First-principles data

SrPd2Si2 (I4/mmm)
functional: r²SCAN
calculated density: 6.40 g/cm³
E_compound − E_competing phases: -13 meV per atom
cohesive energy: 4.63 eV per atom
DOS at the Fermi level: 0.53 per eV per atom

AuZnGa (F-43m)
functional: r²SCAN
calculated density: 10.02 g/cm³
E_compound − E_competing phases: -2 meV per atom
cohesive energy: 2.79 eV per atom
DOS at the Fermi level: 0.32 per eV per atom

HgIn2NbF6 (R-3)
functional: r²SCAN+rVV10
calculated density: 6.00 g/cm³
E_compound − E_competing phases: 55 meV per atom
cohesive energy: 4.19 eV per atom
DOS at the Fermi level: 0.17 per eV per atom

molybdenum nitride MoN2 (No. 194)
functional: r²SCAN
calculated density: 7.23 g/cm³
E_compound − E_competing phases: 36 meV per atom

thallium silver telluride TlAg2Te2 (No. 139)
functional: r²SCAN
calculated density: 7.93 g/cm³
E_compound − E_competing phases: 20 meV per atom
cohesive energy: 2.64 eV per atom
DOS at the Fermi level: 0.43 per eV per atom

Sn2TeI2 (No. 164)
functional: r²SCAN
calculated density: 5.27 g/cm³
E_compound − E_competing phases: 13 meV per atom
cohesive energy: 2.67 eV per atom

rhombohedral KIO3
functional: r²SCAN
calculated density: 3.98 g/cm³
E_compound − E_competing phases: 8 meV per atom
cohesive energy: 3.11 eV per atom
experiment: KIO3 (monoclinic): density = 3.89 g/cm³ (298 K)

lithium rhodium beryllium germanide LiRhBeGe (No. 216)
functional: r²SCAN
calculated density: 6.61 g/cm³
E_compound − E_competing phases: 127 meV per atom
cohesive energy: 4.07 eV per atom
DOS at the Fermi level: 0.35 per eV per atom

LaSiH (No. 63)
functional: r²SCAN+rVV10
calculated density: 5.20 g/cm³
E_compound − E_competing phases: -83 meV per atom
cohesive energy: 4.63 eV per atom
DOS at the Fermi level: 0.16 per eV per atom

YOsB2 (Pnma)
functional: r²SCAN
calculated density: 10.03 g/cm³
E_compound − E_competing phases: -5 meV per atom
cohesive energy: 6.78 eV per atom
DOS at the Fermi level: 0.36 per eV per atom

magnesium molybdenum oxide MgMoO4 (No. 141)
functional: r²SCAN
calculated density: 4.08 g/cm³
cohesive energy: 5.52 eV per atom

SnHPO3 (No. 146)
functional: r²SCAN+rVV10
calculated density: 3.47 g/cm³
E_compound − E_competing phases: 59 meV per atom
cohesive energy: 4.59 eV per atom